Relaxed structures from a DFT study of SiH4 adsorbed on Rh(211) precovered with 1.7 hfac per nm²

They can include metastable forms and reference structures, such as a clean host or a free molecule. Learned potentials proposed many of the starting structures, and made any amorphous part.

A slab (C15F18H7O6Rh120Si), relaxed in rev-vdW-DF2 with the first 60 atoms held:
167
Lattice="13.4753 0 0 -2.6951 13.2031 0 0 0 27.5" pbc="T T F"
Rh 6.738 0 6
Rh -0.27 1.32 6
Rh 6.199 2.641 6
Rh -0.808 3.961 6
Rh 5.66 5.281 6
Rh -1.347 6.601 6
Rh 5.121 7.922 6
Rh -1.887 9.242 6
Rh 4.582 10.562 6
Rh -2.426 11.883 6
Rh 2.156 0.44 6.778
Rh 8.624 1.76 6.778
Rh 1.617 3.081 6.778
Rh 8.085 4.401 6.778
Rh 1.078 5.721 6.778
Rh 7.546 7.042 6.778
Rh 0.539 8.362 6.778
Rh 7.007 9.682 6.778
Rh 0 11.002 6.778
Rh 6.468 12.323 6.778
Rh 11.05 0.88 7.556
Rh 4.043 2.2 7.556
Rh 10.511 3.521 7.556
Rh 3.504 4.841 7.556
Rh 9.972 6.161 7.556
Rh 2.965 7.482 7.556
Rh 9.433 8.802 7.556
Rh 2.426 10.122 7.556
Rh 8.894 11.443 7.556
Rh 1.887 12.763 7.556
Rh 0 0 8.334
Rh 6.468 1.32 8.334
Rh -0.539 2.641 8.334
Rh 5.929 3.961 8.334
Rh -1.078 5.281 8.334
Rh 5.39 6.601 8.334
Rh -1.617 7.922 8.334
Rh 4.851 9.242 8.334
Rh -2.156 10.562 8.334
Rh 4.312 11.883 8.334
Rh 8.894 0.44 9.112
Rh 1.887 1.76 9.112
Rh 8.355 3.081 9.112
Rh 1.347 4.401 9.112
Rh 7.816 5.721 9.112
Rh 0.808 7.042 9.112
Rh 7.277 8.362 9.112
Rh 0.27 9.682 9.112
Rh 6.738 11.002 9.112
Rh -0.269 12.323 9.112
Rh 4.312 0.88 9.89
Rh 10.78 2.2 9.89
Rh 3.773 3.521 9.89
Rh 10.241 4.841 9.89
Rh 3.234 6.161 9.89
Rh 9.702 7.482 9.89
Rh 2.695 8.802 9.89
Rh 9.163 10.122 9.89
Rh 2.156 11.443 9.89
Rh 8.624 12.763 9.89
Rh 6.18 2.639 10.649
Rh 5.104 7.918 10.647
Rh 11.563 9.235 10.645
Rh 11.03 11.883 10.644
Rh 13.185 1.321 10.653
Rh 12.638 3.956 10.663
Rh 5.641 5.274 10.654
Rh 12.107 6.593 10.652
Rh 4.564 10.56 10.653
Rh 4.017 13.199 10.653
Rh 2.139 0.434 11.386
Rh 8.597 1.757 11.401
Rh 1.59 3.082 11.398
Rh 8.061 4.402 11.425
Rh 1.053 5.717 11.391
Rh 7.52 7.032 11.417
Rh 0.51 8.356 11.4
Rh 6.993 9.676 11.388
Rh -0.029 10.993 11.4
Rh 6.444 12.321 11.395
Rh 11.053 0.885 12.217
Rh 4.043 2.199 12.183
Rh 3.505 4.867 12.211
Rh 9.97 6.146 12.196
Rh 2.966 7.49 12.179
Rh 9.44 8.805 12.219
Rh 2.431 10.115 12.206
Rh 8.897 11.444 12.176
Rh 1.889 12.73 12.215
Rh 10.513 3.506 12.253
Rh 0.016 0.012 13.004
Rh 6.452 1.313 13.023
Rh -0.528 2.646 13.034
Rh 5.929 3.961 13.024
Rh -1.069 5.276 13.03
Rh 5.385 6.61 13.006
Rh -1.605 7.922 13.013
Rh 4.867 9.24 13.012
Rh -2.159 10.571 13.002
Rh 4.323 11.874 13.028
Rh 8.847 0.434 13.69
Rh 1.875 1.76 13.687
Rh 8.32 3.04 13.688
Rh 1.357 4.409 13.702
Rh 0.778 7.023 13.682
Rh 7.294 8.391 13.692
Rh 0.229 9.693 13.689
Rh 6.708 10.989 13.681
Rh -0.283 12.328 13.691
Rh 7.789 5.736 13.75
Rh 4.253 0.887 14.419
Rh 3.734 3.489 14.421
Rh 9.712 7.485 14.441
Rh 10.729 2.166 14.481
Rh 10.177 4.823 14.52
Rh 3.196 6.157 14.488
Rh 2.635 8.773 14.461
Rh 9.136 10.136 14.463
Rh 2.129 11.446 14.465
Rh 8.594 12.739 14.455
O 7.286 5.589 15.807
O 9.72 10.847 16.247
O 3.565 6.856 16.334
C 3.38 8.174 16.344
C 9.475 12.148 16.291
C 10.35 5.841 16.437
O 9.977 7.109 16.382
F 5.746 8.402 16.447
F -1.639 12.484 16.424
C 9.42 4.717 16.55
C 2.002 8.672 16.515
O 1.899 11.1 16.51
C 8.08 12.591 16.509
F -0.194 1.062 16.633
O 10.562 1.796 16.555
C 7.987 4.888 16.57
F -0.832 6.495 16.579
F 4.588 10.242 16.681
H 1.313 7.861 16.777
H 7.436 11.756 16.815
C 4.593 8.911 16.93
C 1.555 9.972 16.948
C 10.652 12.938 16.887
F 12.191 4.394 17.006
C 10.379 0.663 17.058
H 9.793 3.856 17.112
C 11.72 5.658 17.113
F 7.221 2.744 17.2
F -0.742 9.614 17.386
C 7.192 4.048 17.601
F 5.914 4.434 17.672
H 8.041 9.219 17.695
C 0.416 9.974 17.998
F 8.33 0.14 18.128
F 10.657 12.784 18.234
F 4.612 8.754 18.278
C 9.58 0.606 18.38
F 11.627 5.949 18.431
F 0.252 11.181 18.548
H 8.19 7.016 18.716
F 7.737 4.119 18.83
Si 8.527 8.461 18.88
F 9.482 1.812 18.955
H 9.998 8.628 19.028
F 0.659 9.079 18.981
F 7.472 12.963 19.253
H 7.837 8.972 20.1

A slab (C15F18H7O6Rh120Si), relaxed in rev-vdW-DF2 with the first 60 atoms held:
167
Lattice="13.4753 0 0 -2.6951 13.2031 0 0 0 27.5" pbc="T T F"
Rh 6.738 0 6
Rh -0.27 1.32 6
Rh 6.199 2.641 6
Rh -0.808 3.961 6
Rh 5.66 5.281 6
Rh -1.347 6.601 6
Rh 5.121 7.922 6
Rh -1.887 9.242 6
Rh 4.582 10.562 6
Rh -2.426 11.883 6
Rh 2.156 0.44 6.778
Rh 8.624 1.76 6.778
Rh 1.617 3.081 6.778
Rh 8.085 4.401 6.778
Rh 1.078 5.721 6.778
Rh 7.546 7.042 6.778
Rh 0.539 8.362 6.778
Rh 7.007 9.682 6.778
Rh 0 11.002 6.778
Rh 6.468 12.323 6.778
Rh 11.05 0.88 7.556
Rh 4.043 2.2 7.556
Rh 10.511 3.521 7.556
Rh 3.504 4.841 7.556
Rh 9.972 6.161 7.556
Rh 2.965 7.482 7.556
Rh 9.433 8.802 7.556
Rh 2.426 10.122 7.556
Rh 8.894 11.443 7.556
Rh 1.887 12.763 7.556
Rh 0 0 8.334
Rh 6.468 1.32 8.334
Rh -0.539 2.641 8.334
Rh 5.929 3.961 8.334
Rh -1.078 5.281 8.334
Rh 5.39 6.601 8.334
Rh -1.617 7.922 8.334
Rh 4.851 9.242 8.334
Rh -2.156 10.562 8.334
Rh 4.312 11.883 8.334
Rh 8.894 0.44 9.112
Rh 1.887 1.76 9.112
Rh 8.355 3.081 9.112
Rh 1.347 4.401 9.112
Rh 7.816 5.721 9.112
Rh 0.808 7.042 9.112
Rh 7.277 8.362 9.112
Rh 0.27 9.682 9.112
Rh 6.738 11.002 9.112
Rh -0.269 12.323 9.112
Rh 4.312 0.88 9.89
Rh 10.78 2.2 9.89
Rh 3.773 3.521 9.89
Rh 10.241 4.841 9.89
Rh 3.234 6.161 9.89
Rh 9.702 7.482 9.89
Rh 2.695 8.802 9.89
Rh 9.163 10.122 9.89
Rh 2.156 11.443 9.89
Rh 8.624 12.763 9.89
Rh 12.11 6.593 10.65
Rh 5.102 7.916 10.648
Rh 11.566 9.235 10.644
Rh 11.031 11.882 10.644
Rh 13.187 1.321 10.654
Rh 6.177 2.64 10.657
Rh 12.641 3.956 10.661
Rh 5.64 5.274 10.656
Rh 4.561 10.559 10.653
Rh 4.015 13.199 10.656
Rh 2.142 0.439 11.396
Rh 8.6 1.758 11.401
Rh 1.599 3.08 11.408
Rh 8.065 4.402 11.424
Rh 1.059 5.714 11.397
Rh 7.521 7.029 11.421
Rh 0.518 8.355 11.403
Rh 6.992 9.674 11.388
Rh -0.028 10.996 11.404
Rh 6.443 12.321 11.395
Rh 11.054 0.885 12.216
Rh 4.051 2.196 12.2
Rh 3.506 4.88 12.217
Rh 9.973 6.15 12.193
Rh 2.97 7.478 12.195
Rh 9.444 8.805 12.219
Rh 2.429 10.129 12.215
Rh 8.896 11.443 12.176
Rh 1.882 12.746 12.23
Rh 10.517 3.508 12.252
Rh 0.008 0.002 13.005
Rh 6.457 1.32 13.016
Rh -0.527 2.647 13.032
Rh 5.936 3.961 13.016
Rh -1.063 5.278 13.025
Rh 5.396 6.613 13.005
Rh -1.604 7.92 13.009
Rh 4.866 9.241 13.01
Rh 11.312 10.564 13.004
Rh 4.321 11.879 13.025
Rh 8.85 0.437 13.69
Rh 1.848 1.75 13.695
Rh 8.328 3.045 13.691
Rh 1.35 4.415 13.707
Rh 0.781 7.019 13.688
Rh 7.297 8.387 13.691
Rh 0.23 9.683 13.69
Rh 6.705 10.989 13.678
Rh -0.302 12.308 13.689
Rh 7.793 5.732 13.762
Rh 9.718 7.487 14.442
Rh 4.246 0.837 14.491
Rh 10.734 2.171 14.478
Rh 3.716 3.472 14.458
Rh 10.195 4.828 14.511
Rh 2.639 8.774 14.453
Rh 9.125 10.136 14.467
Rh 2.12 11.436 14.468
Rh 8.58 12.736 14.461
Rh 3.248 6.169 14.552
H 3.835 4.747 15.542
O 7.322 5.601 15.831
H 4.165 0.516 16.126
C 3.434 8.284 16.344
O 9.609 10.809 16.294
C 9.4 12.118 16.317
Si 3.694 2.19 16.407
C 10.438 5.851 16.417
O 3.689 6.986 16.363
O 10.091 7.125 16.367
F -1.71 12.421 16.432
O 10.552 1.812 16.548
C 9.478 4.747 16.528
F -0.728 6.449 16.547
F 5.79 8.601 16.546
C 2.026 8.694 16.516
O 1.862 11.111 16.519
C 8.015 12.603 16.505
C 8.057 5.005 16.642
F 4.575 10.414 16.587
F 13.233 1.014 16.659
H 1.389 7.848 16.795
H 7.341 11.786 16.794
C 4.598 9.104 16.93
C 1.522 9.972 16.934
C 10.591 12.887 16.908
C 10.334 0.683 17.048
F 12.247 4.36 16.975
H 2.38 1.976 17.087
H 9.834 3.888 17.106
C 11.807 5.634 17.085
F -0.783 9.58 17.297
H 4.713 2.485 17.456
F 7.223 3.092 17.733
C 7.343 4.437 17.891
C 0.352 9.943 17.948
F 8.212 0.343 18.041
F 6.125 4.96 18.052
C 9.497 0.657 18.347
F 4.549 9.044 18.285
F 10.607 12.73 18.255
F 11.727 5.927 18.404
F 0.157 11.142 18.51
F 0.574 9.038 18.927
F 9.513 1.844 18.97
F 8.067 4.663 19.007
F 7.264 12.922 19.2

A slab (C15F18H7O6Rh120Si), relaxed in rev-vdW-DF2 with the first 60 atoms held:
167
Lattice="13.4753 0 0 -2.6951 13.2031 0 0 0 27.5" pbc="T T F"
Rh 6.738 0 6
Rh -0.27 1.32 6
Rh 6.199 2.641 6
Rh -0.808 3.961 6
Rh 5.66 5.281 6
Rh -1.347 6.601 6
Rh 5.121 7.922 6
Rh -1.887 9.242 6
Rh 4.582 10.562 6
Rh -2.426 11.883 6
Rh 2.156 0.44 6.778
Rh 8.624 1.76 6.778
Rh 1.617 3.081 6.778
Rh 8.085 4.401 6.778
Rh 1.078 5.721 6.778
Rh 7.546 7.042 6.778
Rh 0.539 8.362 6.778
Rh 7.007 9.682 6.778
Rh 0 11.002 6.778
Rh 6.468 12.323 6.778
Rh 11.05 0.88 7.556
Rh 4.043 2.2 7.556
Rh 10.511 3.521 7.556
Rh 3.504 4.841 7.556
Rh 9.972 6.161 7.556
Rh 2.965 7.482 7.556
Rh 9.433 8.802 7.556
Rh 2.426 10.122 7.556
Rh 8.894 11.443 7.556
Rh 1.887 12.763 7.556
Rh 0 0 8.334
Rh 6.468 1.32 8.334
Rh -0.539 2.641 8.334
Rh 5.929 3.961 8.334
Rh -1.078 5.281 8.334
Rh 5.39 6.601 8.334
Rh -1.617 7.922 8.334
Rh 4.851 9.242 8.334
Rh -2.156 10.562 8.334
Rh 4.312 11.883 8.334
Rh 8.894 0.44 9.112
Rh 1.887 1.76 9.112
Rh 8.355 3.081 9.112
Rh 1.347 4.401 9.112
Rh 7.816 5.721 9.112
Rh 0.808 7.042 9.112
Rh 7.277 8.362 9.112
Rh 0.27 9.682 9.112
Rh 6.738 11.002 9.112
Rh -0.269 12.323 9.112
Rh 4.312 0.88 9.89
Rh 10.78 2.2 9.89
Rh 3.773 3.521 9.89
Rh 10.241 4.841 9.89
Rh 3.234 6.161 9.89
Rh 9.702 7.482 9.89
Rh 2.695 8.802 9.89
Rh 9.163 10.122 9.89
Rh 2.156 11.443 9.89
Rh 8.624 12.763 9.89
Rh 12.11 6.594 10.65
Rh 5.103 7.916 10.647
Rh 11.564 9.236 10.645
Rh 11.031 11.882 10.645
Rh 13.188 1.319 10.653
Rh 6.177 2.639 10.655
Rh 12.643 3.957 10.657
Rh 5.641 5.274 10.659
Rh 4.562 10.559 10.653
Rh 4.017 13.197 10.654
Rh 2.142 0.436 11.396
Rh 8.602 1.759 11.399
Rh 1.596 3.077 11.41
Rh 8.066 4.402 11.42
Rh 1.06 5.71 11.398
Rh 7.523 7.028 11.424
Rh 0.516 8.355 11.401
Rh 6.993 9.672 11.387
Rh -0.027 10.996 11.405
Rh 6.445 12.321 11.396
Rh 11.058 0.888 12.209
Rh 4.048 2.192 12.203
Rh 10.515 3.516 12.244
Rh 3.508 4.871 12.214
Rh 9.971 6.154 12.194
Rh 2.97 7.478 12.188
Rh 9.441 8.81 12.223
Rh 2.43 10.123 12.215
Rh 8.897 11.445 12.179
Rh 1.885 12.739 12.23
Rh 0.007 0.005 13.014
Rh 6.463 1.318 13.01
Rh -0.53 2.645 13.028
Rh 5.935 3.957 13.014
Rh -1.065 5.28 13.019
Rh 5.391 6.61 13.003
Rh -1.607 7.924 13.01
Rh 4.868 9.238 13.01
Rh 11.313 10.566 13.007
Rh 4.324 11.877 13.025
Rh 8.848 0.441 13.687
Rh 1.856 1.741 13.692
Rh 8.333 3.046 13.688
Rh 1.33 4.408 13.725
Rh 0.771 7.031 13.679
Rh 7.3 8.386 13.694
Rh 0.231 9.684 13.691
Rh 6.703 10.982 13.676
Rh -0.296 12.307 13.694
Rh 7.782 5.724 13.767
Rh 9.719 7.486 14.444
Rh 4.271 0.838 14.488
Rh 10.753 2.181 14.472
Rh 3.726 3.459 14.473
Rh 10.192 4.834 14.511
Rh 3.192 6.178 14.512
Rh 2.646 8.766 14.459
Rh 9.132 10.139 14.478
Rh 2.133 11.429 14.47
Rh 8.568 12.73 14.454
H 2.636 4.55 15.274
O 7.317 5.611 15.836
H 4.291 0.518 16.129
C 3.434 8.19 16.344
O 9.646 10.852 16.283
C 9.4 12.16 16.317
Si 3.897 2.202 16.433
C 10.473 5.84 16.416
O 3.637 6.881 16.358
O 10.159 7.124 16.356
O 10.576 1.789 16.519
C 9.478 4.766 16.517
F -0.681 6.386 16.544
F 5.803 8.419 16.524
C 2.047 8.662 16.524
O 1.945 11.085 16.527
F -1.712 12.455 16.466
F 13.252 1.066 16.601
F 4.648 10.272 16.558
C 8.002 12.561 16.556
C 8.076 5.13 16.692
C 10.134 0.635 16.828
H 1.376 7.839 16.795
H 7.359 11.711 16.802
C 4.633 8.967 16.915
C 1.585 9.955 16.949
C 10.584 12.953 16.9
F 7.907 1.481 16.958
F 12.246 4.31 16.971
H 9.802 3.891 17.091
C 11.836 5.592 17.081
H 2.681 1.993 17.275
H 5.049 2.543 17.327
F -0.718 9.578 17.34
C 8.795 0.682 17.603
F 5.525 12.678 17.759
C 0.424 9.953 17.973
C 7.479 5.018 18.118
F 6.144 5.093 18.108
F 4.595 8.921 18.27
F 10.571 12.843 18.252
F 11.763 5.887 18.401
F 0.237 11.164 18.511
F 7.846 3.862 18.709
F 9.01 1.208 18.83
F 7.968 6.043 18.856
F 0.653 9.068 18.97

A slab (C15F18H7O6Rh120Si), relaxed in rev-vdW-DF2 with the first 60 atoms held:
167
Lattice="13.4753 0 0 -2.6951 13.2031 0 0 0 27.5" pbc="T T F"
Rh 6.738 0 6
Rh -0.27 1.32 6
Rh 6.199 2.641 6
Rh -0.808 3.961 6
Rh 5.66 5.281 6
Rh -1.347 6.601 6
Rh 5.121 7.922 6
Rh -1.887 9.242 6
Rh 4.582 10.562 6
Rh -2.426 11.883 6
Rh 2.156 0.44 6.778
Rh 8.624 1.76 6.778
Rh 1.617 3.081 6.778
Rh 8.085 4.401 6.778
Rh 1.078 5.721 6.778
Rh 7.546 7.042 6.778
Rh 0.539 8.362 6.778
Rh 7.007 9.682 6.778
Rh 0 11.002 6.778
Rh 6.468 12.323 6.778
Rh 11.05 0.88 7.556
Rh 4.043 2.2 7.556
Rh 10.511 3.521 7.556
Rh 3.504 4.841 7.556
Rh 9.972 6.161 7.556
Rh 2.965 7.482 7.556
Rh 9.433 8.802 7.556
Rh 2.426 10.122 7.556
Rh 8.894 11.443 7.556
Rh 1.887 12.763 7.556
Rh 0 0 8.334
Rh 6.468 1.32 8.334
Rh -0.539 2.641 8.334
Rh 5.929 3.961 8.334
Rh -1.078 5.281 8.334
Rh 5.39 6.601 8.334
Rh -1.617 7.922 8.334
Rh 4.851 9.242 8.334
Rh -2.156 10.562 8.334
Rh 4.312 11.883 8.334
Rh 8.894 0.44 9.112
Rh 1.887 1.76 9.112
Rh 8.355 3.081 9.112
Rh 1.347 4.401 9.112
Rh 7.816 5.721 9.112
Rh 0.808 7.042 9.112
Rh 7.277 8.362 9.112
Rh 0.27 9.682 9.112
Rh 6.738 11.002 9.112
Rh -0.269 12.323 9.112
Rh 4.312 0.88 9.89
Rh 10.78 2.2 9.89
Rh 3.773 3.521 9.89
Rh 10.241 4.841 9.89
Rh 3.234 6.161 9.89
Rh 9.702 7.482 9.89
Rh 2.695 8.802 9.89
Rh 9.163 10.122 9.89
Rh 2.156 11.443 9.89
Rh 8.624 12.763 9.89
Rh 6.179 2.639 10.649
Rh 5.104 7.918 10.647
Rh 11.563 9.235 10.645
Rh 11.03 11.883 10.644
Rh 13.185 1.321 10.653
Rh 12.638 3.956 10.663
Rh 5.641 5.274 10.654
Rh 12.107 6.593 10.652
Rh 4.564 10.56 10.653
Rh 4.017 13.199 10.653
Rh 2.139 0.434 11.386
Rh 8.597 1.757 11.401
Rh 1.59 3.082 11.398
Rh 8.061 4.402 11.425
Rh 1.053 5.717 11.391
Rh 7.52 7.032 11.417
Rh 0.51 8.356 11.4
Rh 6.993 9.675 11.388
Rh -0.029 10.993 11.4
Rh 6.444 12.321 11.396
Rh 11.053 0.885 12.217
Rh 4.043 2.199 12.183
Rh 3.504 4.867 12.211
Rh 9.969 6.146 12.196
Rh 2.965 7.49 12.179
Rh 9.439 8.805 12.219
Rh 2.431 10.115 12.206
Rh 8.897 11.444 12.176
Rh 1.889 12.73 12.215
Rh 10.513 3.506 12.253
Rh 0.016 0.012 13.004
Rh 6.451 1.313 13.023
Rh -0.528 2.646 13.034
Rh 5.929 3.961 13.023
Rh -1.07 5.275 13.031
Rh 5.385 6.61 13.006
Rh -1.606 7.922 13.013
Rh 4.866 9.24 13.012
Rh 11.316 10.571 13.002
Rh 4.322 11.873 13.029
Rh 8.847 0.433 13.69
Rh 1.875 1.761 13.687
Rh 8.32 3.04 13.688
Rh 1.357 4.409 13.702
Rh 7.788 5.736 13.749
Rh 0.777 7.022 13.681
Rh 7.294 8.391 13.692
Rh 0.228 9.693 13.688
Rh 6.708 10.989 13.681
Rh -0.284 12.328 13.69
Rh 4.253 0.887 14.418
Rh 3.733 3.489 14.421
Rh 9.711 7.484 14.441
Rh 10.729 2.165 14.481
Rh 10.176 4.822 14.52
Rh 3.196 6.157 14.488
Rh 2.632 8.773 14.46
Rh 9.135 10.136 14.463
Rh 2.128 11.445 14.466
Rh 8.595 12.738 14.455
O 7.281 5.584 15.805
O 9.718 10.843 16.248
O 3.563 6.858 16.334
C 3.375 8.176 16.344
C 9.475 12.145 16.292
C 10.341 5.841 16.439
O 9.964 7.107 16.384
F 5.74 8.409 16.448
F -1.639 12.48 16.424
C 9.415 4.714 16.549
C 1.996 8.671 16.514
O 1.889 11.099 16.509
C 8.081 12.59 16.509
F -0.193 1.058 16.634
O 10.562 1.794 16.556
C 7.982 4.877 16.563
F -0.843 6.501 16.582
F 4.578 10.246 16.68
H 1.308 7.859 16.775
H 7.436 11.755 16.814
C 4.586 8.916 16.93
C 1.546 9.97 16.946
C 10.652 12.935 16.887
F 12.186 4.399 17.01
C 10.38 0.661 17.059
H 9.791 3.853 17.11
C 11.712 5.662 17.115
F 7.232 2.72 17.17
F -0.753 9.616 17.379
C 7.185 4.021 17.579
F 5.902 4.391 17.639
H 8.044 9.236 17.71
C 0.405 9.971 17.994
F 8.336 0.132 18.135
F 10.658 12.779 18.235
F 4.604 8.76 18.278
C 9.585 0.604 18.383
F 11.617 5.954 18.434
F 0.243 11.177 18.549
H 8.102 6.997 18.66
F 7.716 4.089 18.814
Si 8.468 8.426 18.884
F 9.484 1.81 18.957
F 0.644 9.071 18.975
H 9.937 8.549 19.088
F 7.482 12.964 19.256
H 7.749 8.914 20.097

A slab (C15F18H7O6Rh120Si), relaxed in rev-vdW-DF2 with the first 60 atoms held:
167
Lattice="13.4753 0 0 -2.6951 13.2031 0 0 0 27.5" pbc="T T F"
Rh 6.738 0 6
Rh -0.27 1.32 6
Rh 6.199 2.641 6
Rh -0.808 3.961 6
Rh 5.66 5.281 6
Rh -1.348 6.602 6
Rh 5.121 7.922 6
Rh -1.886 9.242 6
Rh 4.582 10.562 6
Rh -2.426 11.883 6
Rh 2.156 0.44 6.778
Rh 8.624 1.76 6.778
Rh 1.617 3.081 6.778
Rh 8.085 4.401 6.778
Rh 1.078 5.721 6.778
Rh 7.546 7.042 6.778
Rh 0.539 8.362 6.778
Rh 7.007 9.682 6.778
Rh 0 11.002 6.778
Rh 6.468 12.323 6.778
Rh 11.05 0.88 7.556
Rh 4.043 2.2 7.556
Rh 10.511 3.521 7.556
Rh 3.504 4.841 7.556
Rh 9.972 6.161 7.556
Rh 2.965 7.482 7.556
Rh 9.433 8.802 7.556
Rh 2.426 10.122 7.556
Rh 8.894 11.443 7.556
Rh 1.886 12.763 7.556
Rh 0 0 8.334
Rh 6.468 1.32 8.334
Rh -0.539 2.641 8.334
Rh 5.929 3.961 8.334
Rh -1.078 5.281 8.334
Rh 5.39 6.602 8.334
Rh -1.617 7.922 8.334
Rh 4.851 9.242 8.334
Rh -2.156 10.562 8.334
Rh 4.312 11.883 8.334
Rh 8.894 0.44 9.112
Rh 1.886 1.76 9.112
Rh 8.355 3.081 9.112
Rh 1.348 4.401 9.112
Rh 7.816 5.721 9.112
Rh 0.808 7.042 9.112
Rh 7.277 8.362 9.112
Rh 0.27 9.682 9.112
Rh 6.738 11.002 9.112
Rh -0.27 12.323 9.112
Rh 4.312 0.88 9.89
Rh 10.78 2.2 9.89
Rh 3.773 3.521 9.89
Rh 10.241 4.841 9.89
Rh 3.234 6.161 9.89
Rh 9.702 7.482 9.89
Rh 2.695 8.802 9.89
Rh 9.163 10.122 9.89
Rh 2.156 11.443 9.89
Rh 8.624 12.763 9.89
Rh 6.179 2.639 10.649
Rh 5.104 7.918 10.647
Rh 11.563 9.235 10.645
Rh 11.03 11.882 10.644
Rh 13.185 1.321 10.653
Rh 12.638 3.956 10.663
Rh 5.641 5.274 10.654
Rh 12.107 6.593 10.652
Rh 4.564 10.56 10.653
Rh 4.017 13.199 10.653
Rh 2.138 0.434 11.386
Rh 8.597 1.757 11.401
Rh 1.59 3.082 11.397
Rh 8.061 4.402 11.425
Rh 1.053 5.717 11.391
Rh 7.519 7.032 11.417
Rh 0.51 8.356 11.4
Rh 6.993 9.675 11.388
Rh -0.029 10.993 11.4
Rh 6.444 12.321 11.395
Rh 11.053 0.885 12.217
Rh 4.043 2.199 12.183
Rh 3.504 4.867 12.211
Rh 9.969 6.146 12.196
Rh 2.965 7.49 12.179
Rh 9.439 8.805 12.219
Rh 2.431 10.115 12.206
Rh 8.897 11.444 12.176
Rh 1.889 12.73 12.215
Rh 10.513 3.506 12.252
Rh 0.016 0.012 13.004
Rh 6.451 1.313 13.023
Rh -0.528 2.646 13.033
Rh 5.929 3.961 13.023
Rh -1.07 5.275 13.031
Rh 5.385 6.61 13.006
Rh -1.606 7.922 13.013
Rh 4.866 9.24 13.012
Rh 11.316 10.571 13.002
Rh 4.322 11.873 13.028
Rh 8.847 0.433 13.69
Rh 1.875 1.76 13.687
Rh 8.32 3.04 13.688
Rh 1.357 4.409 13.702
Rh 7.788 5.736 13.749
Rh 0.777 7.022 13.681
Rh 7.294 8.391 13.692
Rh 0.229 9.693 13.688
Rh 6.708 10.989 13.681
Rh -0.284 12.328 13.69
Rh 4.253 0.887 14.418
Rh 3.733 3.489 14.421
Rh 9.711 7.484 14.441
Rh 10.73 2.165 14.481
Rh 10.177 4.822 14.519
Rh 3.195 6.157 14.488
Rh 2.633 8.773 14.46
Rh 9.135 10.136 14.463
Rh 2.128 11.446 14.466
Rh 8.595 12.738 14.456
O 7.283 5.586 15.805
O 9.718 10.843 16.248
O 3.561 6.857 16.335
C 3.376 8.175 16.344
C 9.476 12.145 16.292
C 10.342 5.84 16.439
O 9.963 7.107 16.384
F 5.741 8.404 16.447
F -1.637 12.477 16.423
C 9.416 4.713 16.55
C 1.997 8.673 16.514
O 1.894 11.101 16.51
C 8.082 12.591 16.51
F -0.19 1.057 16.634
O 10.566 1.796 16.556
C 7.983 4.873 16.561
F -0.843 6.502 16.58
F 4.582 10.244 16.679
H 1.308 7.862 16.776
H 7.437 11.757 16.816
C 4.588 8.913 16.93
C 1.551 9.972 16.948
C 10.655 12.933 16.887
F 12.188 4.401 17.007
C 10.385 0.663 17.061
H 9.792 3.852 17.109
C 11.713 5.663 17.114
F 7.245 2.71 17.162
F -0.745 9.615 17.394
C 7.185 4.011 17.57
F 5.899 4.372 17.622
H 8.039 9.223 17.693
C 0.416 9.974 18.002
F 8.347 0.133 18.147
F 10.661 12.777 18.234
F 4.607 8.758 18.277
C 9.596 0.608 18.388
F 11.619 5.953 18.433
F 0.253 11.182 18.553
H 8.137 7.004 18.685
F 7.708 4.082 18.809
Si 8.489 8.442 18.877
F 9.495 1.815 18.96
F 0.661 9.079 18.985
H 9.959 8.586 19.058
F 7.499 12.971 19.261
H 7.781 8.944 20.089
